Computed values

Compound	Method	Remark	Adsorption energy of the last O atoms [eV]	Mean O adsorption energy [eV]
oxygen on Nb(110), after 100 L of O2 at 350 K	the mean of r²SCAN and BEEF-vdW	a bulk oxide is more stable	-3.55	-4.30